With optB88-vdW//rev-vdW-DF2, we obtain for the reaction Ru(chd)(CO)3* → Ru(cyclo[CH2CHCHCHCHCH])(CO)3* + H* on Al-terminated RuAl(100) precovered with 1.2 chd per nm² (1.61 nm² cell, chd: 1,3-cyclohexadiene) (remark: the same calculation in rev-vdW-DF2 missed its lab check on clean surfaces' barriers; it binds differently on the clean surface) a transition-state energy relative to that on the clean surface, both referenced to the gas phase of 0.27 eV.
With optB86b-vdW, we obtain for a MoSSe homobilayer with atomic sequence S-Mo-Se-Se-Mo-S from the bottom, on the sliding pathway from AbA BcB to AbA CaC (compressive normal stress of 8 GPa across the layers, letters run bottom to top, capital letters denote anions) (remark: the same calculation in r2SCAN+rVV10 missed its lab check; sensitive to the choice of valence shells) a width of a shear domain wall in the Frenkel–Kontorova model of 1.97 nm.
With DLPNO-CCSD(T)/CBS//B3LYP-D4 plus ωB97M-V/SMD solvation with no outer waters and a literature proton hydration energy, we obtain for the acid–base equilibrium [Co(HSO4)(H2O)5]²⁺ ⇌ H⁺ + [Co(SO4)(H2O)5]⁺ in aqueous medium (ligand, in any protonation state: sulfate) (remark: the same calculation in ωB97M-V/SMD missed its lab check; the method's mean absolute error on like measurements is 4.4 log units) an acidity constant pK_a at 25 °C of -10.8.
Calculations on an In atom (bonded to 4 O at 2.00 to 2.15 Å) in a-In-Zn-O (cation ratio In:Zn = 2:1) (pristine structure from quench run 7) with r2SCAN (remark: such values missed their lab check, which had only other elements; a learned potential made the glass; the sign means little, as η is near 1) yield a QCC C_Q for In-115 of -249 MHz and an asymmetry parameter of the nuclear quadrupole interaction of 0.91.
With harmonic transition-state theory on rev-vdW-DF2, we obtain for the reaction Mo(N(CH3)2)* → Mo(CH3NCH2)* + H* on Mo/Si-terminated tetragonal MoSi2(110) (remark: this method missed its lab check on barriers; the barrier may be too low, as DFT didn't follow the whole path) a base-10 logarithm of the forward reaction rate constant in s⁻¹ at 200 °C of 7.6, a base-10 logarithm of the forward reaction rate constant in s⁻¹ at 300 °C of 8.5, a base-10 logarithm of the forward reaction rate constant in s⁻¹ at 400 °C of 9.1 and a log10(k_rev/s⁻¹) at 300 °C, per site at unit coverages of 10.4.
Calculations on the bimolecular gas-phase abstraction step GeH3 + WO2Cl2 → GeH3Cl + WO2Cl with ωB97X-D3(BJ) yield an entropy of reaction at 298 K and 1 bar of 18.5 J/(mol K) and a zero-point energy difference (products minus reactants) of 6.0 kJ/mol.
With ωB97M-V/SMD//B3LYP-D4 with no outer waters, we obtain for FeCl3(OH)(H2O)⁻ (aq) (trigonal bipyramidal, sextet) a HOMO energy level (E_HOMO) of -9.872 eV, an E(LUMO) (may correspond to a diffuse state) of -0.932 eV, a ΔE_solv (continuum model) of -230.9 kJ/mol and an electric dipole moment μ (centre-of-mass origin) of 4.78 D.
Calculations on Mg on Al's site next to interstitial H in wurtzite AlN (P63mc) (charge 0, Cs symmetry, local vibrational mode: the highest of 3, mainly a stretch of N-H) with r2SCAN yield a ν_anh(0→1) of the uncoupled mode of 3078 cm^-1, a ν_anh(0→2) of 5985 cm^-1, an anharmonic fundamental frequency with H replaced by D of 2280 cm^-1, a frequency ratio r = ω_H/ωD including anharmonicity of 1.350 and a (ν_anh − ν_harm)/ν_harm of -5.1 %.
With RPBE//rev-vdW-DF2, we obtain for Ti(N(CH3)2)2Cl2 adsorbed on Al-terminated γ-TiAl(110) precovered with 7.3 CH3 per nm² (1.37 nm² surface supercell) (remark: the same calculation in rev-vdW-DF2 missed its lab check on clean surfaces; the surface itself rearranges; the layer rearranges into a lower form than its reference; an adsorbed state may be short-lived) a binding energy to the surface (negative if bound) of 0.48 eV.
With r2SCAN on HSE06 geometries, we obtain for Zr on Hf's site next to a vacancy of O in monoclinic HfO2 (P21/c) (charge -1, spin 1/2, on the O site with 4 Hf at a mean 2.20 Å, about C1 symmetry) a N↑ − N↓ summed over all Hf atoms of 0.34 electrons, a N↑ − N↓ summed over all O atoms of 0.28 electrons and a N↑ − N↓ summed over all Zr atoms of 0.39 electrons.
With rev-vdW-DF2 with HSE06 band edges, we obtain for P on Te's site in Bi3SbTe6 (R-3m) (an ordered alloy, on the 6c site with 3 Bi neighbours at a mean 3.07 Å, with the pure elements as reservoirs) (remark: not checked against measurements) a ΔHf (EF = E_VBM + Eg/2) of 0.92 eV and a ground-state defect charge for EF − EV = Eg/2 of -1 e.
Calculations on an indium dopant on a silicon site in titanium disilicide (Cmcm) (lowest of the nonequivalent sites, elemental-reference or zero-vacancy-energy bounds for the rich limits, equilibrium with other compounds disregarded) with r2SCAN (remark: not checked against measurements) yield a solution energy of In under Ti-rich conditions, relative to bulk In of 0.51 eV and a solution energy of In under Si-rich conditions, relative to bulk In of 1.22 eV.
With HSE06, we obtain for Al on Si's site next to Ti on Hf's site in HfSiO4 (I41/amd) (in its lowest form at each charge) (remark: the supercell may bias an open shell's anisotropy; not checked against measurements) a lowest of the three principal elastic dipole components, charge +1, Fermi level pinned to the VBM (positive = lattice dilation) of -6.4 eV, an intermediate principal component of the defect elastic dipole in charge state +1, Fermi energy at the valence-band maximum, positive for a defect that expands the host of -1.2 eV and a largest elastic dipole eigenvalue at charge +1, Fermi energy at the valence-band maximum (positive if the lattice expands) of 5.3 eV.
With optB88-vdW//rev-vdW-DF2, we obtain for the reaction Mo((CH3)3CN)2Cl2* → Mo((CH3)3CN)Cl2* + (CH3)3CN* on Mo(110) precovered with 2.3 (CH3)3CN per nm² (1.75 nm² surface supercell) (remark: the same calculation in rev-vdW-DF2 missed its lab check on clean surfaces' barriers; it may split as it lands; the barrier may be too high, as the path starts above the reactants' lowest state) an activation energy (Ea) relative to the adsorbed reactant state of 1.66 eV.
Calculations on the reaction Al(CH3CH(CH2)CH3)(iPr-amd)* → Al(CH3CH(CH2)CH3)* + iPr-amd* on Al/Cu-terminated η2-CuAl(001) (axes b < c < a) (iPr-amd: N,N'-diisopropylacetamidinate) with harmonic transition-state theory on rev-vdW-DF2 (remark: this method missed its lab check on barriers) yield a base-10 logarithm of the forward reaction rate constant in s⁻¹ at 200 °C of 3.5, a base-10 logarithm of the forward reaction rate constant in s⁻¹ at 300 °C of 5.4, a base-10 logarithm of the forward reaction rate constant in s⁻¹ at 400 °C of 6.7 and a log10(k_rev/s⁻¹) at 300 °C, per site at unit coverages of 5.8.
Calculations on a vanadium dopant on a silicon site in sinoite (disilicon dinitride oxide) (charge 0, spin 1/2, about C1 symmetry, nucleus: V with 1 O at 1.75 Å and 3 N at 1.84 to 1.85 Å, part of the defect and with the most spin) with r2SCAN on HSE06 geometries (remark: transition-metal guests' couplings missed their lab check; the orbital term is left out, and may be large) yield a dipolar ⁵¹V hyperfine coupling T (A∥ = a_iso + 2T) of -85.7 MHz.
With PBE0-D3(BJ)/SMD//B3LYP-D4, we obtain for the aqueous cleavage of the Ge-Ge bond of GeH2-Ge on an edge of a ten-atom cage cut from germanium and capped with H, as on a (100) face (a cluster model of germanium) by HF2⁻ (adduct-free direct pathway, 1 M etchant, 3 added explicit waters) (remark: this method missed its lab check; no saddle was found, so a constrained structure stands in for it) a ΔG(TS1) relative to reactants at infinite separation, Ge-F forms, Ge-Ge breaks, 2 H transfers, 25 °C of 148.9 kJ/mol.
With PBEsol ΔSCF on r2SCAN+rVV10 geometries, we obtain for a C atom (bonded to 3 H and Si; one of 3 alike) of intact adsorbed SiMe3(NMe2) on amorphous Al2O3 with 7.2 OH groups/nm² (coverage = 0.90/nm2) (remark: not checked against measurements; one small patch, and a learned potential made the glass; the surface is metastable, as it has a lower form) a C 1s core-level shift relative to C bonded to 3 H and one Si in gas-phase SiMe3(NMe2) of -0.05 eV.
Calculations on the etch step (*NH)2(*O)SiF + HF(g) + NH3(g) → (*NH)2SiF2 + *OH + NH3(g) (HF breaking the Si-O back bond, with NH3 as the proton's relay; NH in place of two of the site's O neighbours) on α-cristobalite SiO2(101) with 4.9 single silanols per nm² (1.63 nm² cell) with r2SCAN+rVV10 yield a change in supercell dipole along the outward surface normal, from the pre-reaction surface to the post-reaction surface free of gaseous products of 0.06 e Å.
Calculations on interstitial H in amorphous In2O3 (in cells of 150 atoms) (150-atom model no. 1, EF = E_CBM, chemical potential from ½H2) with HSE06 (relaxed in HSE06) (remark: a learned potential made the glass; not checked against measurements; includes a lasting rearrangement of the glass) yield a most-stable-site formation energy (charge -1, OH plus two adjacent trapped electrons) of -0.19 eV.
Calculations on 3C-SiC (space group F-43m) with 1.56% of the Si atoms replaced by Cd (7.6×10²⁰ cm⁻³) (regularly spaced neutral dopants, constrained to the pristine r2SCAN cell, no SO coupling) with LAK on r2SCAN geometries (remark: not checked against measurements; the valence band edge is ill-defined) yield a theoretical average energy above Ev of the dopant-induced gap band in the majority-spin channel of 0.23 eV, a theoretical lower edge of the spin-up (majority) impurity band in the bandgap relative to EV of 0.13 eV, a theoretical height of the majority-spin in-gap dopant band top above the VB edge of 0.32 eV, an occupation of the spin-up (majority) impurity band in the bandgap of 100 %, an in-gap IB weight on Cd (majority spin, ↑) of 14 % and a fraction of the majority-spin in-gap impurity band localized on the nearest neighbors of Cd of 34 %.
Calculations on rhodium in an interstitial position in beta-trisilicon tetranitride (charge 0, spin 1/2, about C1 symmetry, nucleus: Si with 4 N at 1.73 to 1.75 Å, 2.72 Å from the atom with the most spin) with r2SCAN on HSE06 geometries yield an atomic spin population (Voronoi partitioning) of -0.003 electrons.
Calculations on vacancy-mediated diffusion of substitutional S paired with a vacancy on the Al sublattice along the Σ3 (111)[1-10] symmetric tilt boundary of CsCl-type NiAl with RPBE (remark: not checked against measurements; the defect's lowest form includes an antisite, and might come apart; a path might leave an antisite behind; may depend on the cell's width; a lower path may exist) yield a ΔEm ([1-10]) of 1.42 eV, a ΔEm ([11-2]) of 1.42 eV, a migration barrier along the easiest direction, referenced to bulk of -0.51 eV and a migration barrier in the easiest direction minus the bulk's, plus the segregation energy of -1.00 eV.
With rev-vdW-DF2, we obtain for OH adsorbed on Si-terminated PtSi(011) (b < a < c) precovered with 15.8 Si nm⁻² (1.58 nm² surface supercell) (remark: the surface itself rearranges; the layer rearranges into a lower form than its reference; the search may have missed a lower arrangement of the layer) a minimum bond length from adsorbed-species oxygen to surface silicon of 1.66 Å and a d_O–H of the adsorbed species of 0.97 Å.